Calculated properties

hybrid DFT (HSE06) run on SnGeSe2, sheet, +0.8% uniaxial strain in its plane, at right angles to a shortest lattice vector (remark: doubtful: the k-points may have missed a band edge, or a crossing of bands) finished: IP = 4.38 eV
HSE06@PBE run on ordered Cd0.5Mg0.5Cl2, sheet finished: IP = 8.93 eV